Calculated properties

We ran r²SCAN on monoclinic Ag2ZnF6 [P2_1/c] and found that its second-order elastic constant C11 is 111 GPa, its second-order elastic constant C12 is 45.7 GPa, its second-order elastic constant C13 is 47.4 GPa, its second-order elastic constant C22 is 44.8 GPa, its second-order elastic constant C23 is 39.8 GPa and its second-order elastic constant C33 is 59.5 GPa.
We ran r2SCAN shifted to the HSE06 gap on cubic Ga7AlAs8 [F-43m] and found that its n∞ is 3.21, its ion-clamped dielectric constant is 10.3, its index of refraction at 589 nm is 3.66, its E_onset (direct absorption, α = 1/μm) is 1.51 eV, its calculated absorption onset relative to the band gap is 0.04 eV and its E_onset (direct absorption, α = 10/μm) is 2.73 eV.
When rhombohedral VMnFe4Si2 [R-3m] is calculated with r²SCAN, the mean Bader basin volume V_Bader of V is 8.6 Å³, the mean Bader basin volume V_Bader of Mn is 9.5 Å³, the mean Bader basin volume V_Bader of Fe is 11.2 Å³ and the mean Bader basin volume V_Bader of Si is 11.8 Å³.
When ScNiSi [Pnma] is calculated with r²SCAN, the optical absorption per unit volume of a small spherical particle in water between 400 and 700 nm is 15 μm²/μm³ and the optical absorption per unit volume of a small spherical particle in water between 700 and 1350 nm is 6.7 μm²/μm³.
When monoclinic Y4AuAsTe2 [P2/m] is calculated with r2SCAN+rVV10, the ħω_p is 2.55 eV, the vF,rms is 3.26 ×10⁵ m/s, the figure of merit ρ0λ is 26.5 ×10⁻¹⁶ Ω m², the smallest principal plasma frequency is 2.45 eV, the largest principal value of ωp is 2.72 eV and the resistivity × MFP along the best axis is 23.3 ×10⁻¹⁶ Ω m².
We ran r²SCAN on Co2GaGe [P4/mmm] and found that its avg. Bader charge (Co) is -0.22 e, its avg. Bader charge (Ga) is 0.41 e and its avg. Bader charge (Ge) is 0.03 e.
We ran HSE06 on KScGe2Cl8 [P-1] and found that its calculated minimum direct energy gap is 4.37 eV and its calculated electronic band gap Eg with SOC included is 4.20 eV.
When Ni2NbBO6 [Pnma] is calculated with r2SCAN+U, the largest local spin moment inside an integration sphere is 1.69 μ_B, the avg. spin splitting (VBM − 1 eV to VBM) is 0.011 eV, the average spin splitting in the lowest 1 eV of unoccupied states is 0.008 eV and the total energy of the lowest non-AM ordering minus that of the lowest AM ordering is 1.5 meV per magnetic atom.
We ran r2SCAN+rVV10 on monoclinic Ba4As2BrCl [P2/m] and found that its mean Bader basin volume V_Bader of Ba is 30.3 Å³, its mean Bader basin volume V_Bader of As is 46.9 Å³, its mean Bader basin volume V_Bader of Br is 42.8 Å³ and its mean Bader basin volume V_Bader of Cl is 38.5 Å³.
When trigonal LaEuPd2As2 [P-3m1] is calculated with r²SCAN, the La 5d PDOS per atom integrated over occupied states is 1.9, the occupied La 5d band centre relative to EF is -2.59 eV, the La 4f PDOS per atom integrated over occupied states is 0.2, the occupied La 4f band centre relative to EF is -1.73 eV, the Eu 5d PDOS per atom integrated over occupied states is 1.6 and the Eu 4f PDOS per atom integrated over occupied states is 6.8.
We ran r2SCAN+rVV10 on the Mössbauer signal from 151Eu nuclei in monoclinic Ba2EuCl7 [P2_1/c] and found that its Eu IS vs. EuF3 is -0.6 mm/s.
When Ti8CuC4 [C2/m] is calculated with r²SCAN, the L* is 70, the a* coordinate in CIELAB color space is 5, the CIELAB b* is 0.00 and the metric chroma C*ab is 5.
When tetragonal Cs4OAt2 [I4/mmm] is calculated with r²SCAN, the r2SCAN Eg w/o SOC is 1.08 eV.
We ran r2SCAN+rVV10 on hexagonal Ba2AgAuAs2 [P-6m2] and found that its solar absorptance of an opaque sample is 61 %, its light transmittance τv of a 10 nm layer is 26 %, its hyperbolic bandwidth is 0.00 eV and its average imaginary part of the interband relative permittivity (800–2500 nm) is 5.9.
We ran r²SCAN on tetragonal NbMnPt6 [P4/mmm] and found that its calculated bandgap is 0.00 eV.
When monoclinic Rb2Pu2HfSe6 [C2/m] is calculated with r2SCAN+rVV10, the magnitude of the Hf quadrupole coupling constant is 169 MHz and the highest Hf NQR frequency is 35.8 MHz.
When tetragonal SrCa2SiO [P4/mmm] is calculated with r²SCAN, the L* is 65, the a* coordinate in CIELAB color space is 1, the CIELAB b* is -3 and the metric chroma C*ab is 3.
When monoclinic BaCu3Zn9 [C2/m] is calculated with r²SCAN, the DOS at EF is 0.39 per eV per atom.
We ran r²SCAN on SrCu4Ge2 [Cmmm] and found that its electric field gradient Vzz at Sr is 0.40 ×10²¹ V/m², its EFG asymmetry parameter η at the Sr site is 0.80, its magnitude of the Sr quadrupole coupling constant is 2.96 MHz, its highest Sr NQR frequency is 0.467 MHz, its electric field gradient Vzz at Ge is 10.2 ×10²¹ V/m² and its EFG asymmetry parameter η at the Ge site is 0.04.
When tetragonal Sc4FePd3 [P4/mmm] is calculated with r²SCAN, the Sc 3d PDOS per atom integrated over occupied states is 1.8, the occupied Sc 3d band centre relative to EF is -2.13 eV, the Fe 3d PDOS per atom integrated over occupied states is 6.9, the occupied Fe 3d band centre relative to EF is -1.81 eV, the Pd 4d PDOS per atom integrated over occupied states is 9.3 and the occupied Pd 4d band centre relative to EF is -3.73 eV.
When orthorhombic Rb2Rh3S4 [Fmmm] is calculated with r²SCAN, the a-axis electron effective mass is 2.1 mₑ and the electron effective mass along [010] is 3.8 mₑ.
We ran r²SCAN on monoclinic Na2SnTeO6 [P2_1/c] and found that its electric field gradient Vzz at Na is -0.82 ×10²¹ V/m², its EFG asymmetry parameter η at the Na site is 0.31, its magnitude of the Na quadrupole coupling constant is 2.07 MHz, its highest Na NQR frequency is 1.05 MHz, its electric field gradient Vzz at Sn is -1.43 ×10²¹ V/m² and its EFG asymmetry parameter η at the Sn site is 0.97.
We ran r2SCAN+rVV10 on C10H10AuClN2S2 [C2/c] and found that its energy separation ΔE to the next valence band is 0.00 eV.
When triclinic SnV5(PO4)6 [P1] is calculated with r2SCAN+U, the formation enthalpy is -2.47 eV per atom.
We ran r²SCAN on tetragonal Sr3AlO4F [I4/mcm] and found that its in-plane electron effective mass m*ab is 0.43 mₑ and its electron effective mass along c is 0.43 mₑ.
We ran r²SCAN on orthorhombic MoMnCo6 [Pmm2] and found that its formation enthalpy is 0.13 eV per atom.
When hexagonal Sc6FeIn2 [P-62m] is calculated with r²SCAN, the optical absorption per unit volume of a small spherical particle in water between 400 and 700 nm is 19 μm²/μm³ and the optical absorption per unit volume of a small spherical particle in water between 700 and 1350 nm is 7.4 μm²/μm³.
When rhombohedral Cu3TaSe3S [R3m] is calculated with r²SCAN, the second-order elastic constant C11 is 74.1 GPa, the second-order elastic constant C12 is 22.3 GPa, the second-order elastic constant C13 is 24.5 GPa, the second-order elastic constant C33 is 63.1 GPa, the second-order elastic constant C44 is 28.7 GPa and the second-order elastic constant C14 is 6.6 GPa.
We ran r²SCAN on orthorhombic Cs2Be3S4 [Ibam] and found that its Cs 5p PDOS per atom integrated over occupied states is 5.9, its occupied Cs 5p band center relative to the valence band maximum is -7.90 eV, its S 3p PDOS per atom integrated over occupied states is 4.8 and its occupied S 3p band center relative to the valence band maximum is -1.79 eV.
We ran r²SCAN on orthorhombic Y3CS2 [Immm] and found that its bulk modulus B0 is 104 GPa.
We ran r²SCAN on cubic TiNi4Rh [F-43m] and found that its μ0M is 0.31 T and its spin polarization at EF is -52 %.
When tetragonal CuCoFeF6 [P4_2nm] is calculated with r2SCAN+U, the Cu atomic magnetic moment μ(Cu) is 0.69 μ_B, the Co atomic magnetic moment μ(Co) is -2.60 μ_B and the Fe atomic magnetic moment μ(Fe) is 3.55 μ_B.